Calculated properties

barium gold bismuth selenide BaAuBiSe₃ [P2₁/m], (010) slab, 8.5 Å slab; PBEsol (remark: doubtful: the cells may differ in a second way, such as a distortion that only some of them made, so their differences needn't come from the stated change); electron affinity: 4.36 eV
strontium gadolinium oxide Sr₃Gd₄O₉ [R3]; PBEsol; lattice constant a: 5.964 Å; lattice constant c: 25.50 Å
manganese iron aluminum boride MnFe₃Al₂B₄ [Cm]; PBEsol; density: 5.896 g/cm³; mean distance to the nearest neighbour: 1.998 Å; lattice constant a: 5.792 Å; lattice constant b: 5.657 Å; lattice constant c: 5.682 Å; β of the conventional cell: 104.7 °
CuGaTeS [Cc]; MACE-MPA-0+D3(BJ) (machine-learned potential); volume: 22.4 Å³ per atom
Cs₂CuAgCrTe₄ [Cm]; HSE06; computed band gap: 0.00 eV
titanium platinum nickel germanide Ti₅Pt₃Ni₂Ge₅ [C2], neutral Ge vacancy defect (Vac_Ge) (site 3 of 3), 30-atom cell, μi = μi(pure element); PBEsol; formation energy: 4.61 eV
intermetallic RhNiCuGa(110) surface [F4̄3m], 6.1 Å slab; EV93; density of states within about 0.2 eV of the Fermi level: 0.937 states/eV per atom
intermetallic Pt₂CuAl [P4/mmm], Zn-on-Pt substitution (Zn_Pt), substituted fraction x = 1/16; PBEsol; density of states within about 0.4 eV of the Fermi level: 0.213 states/eV per atom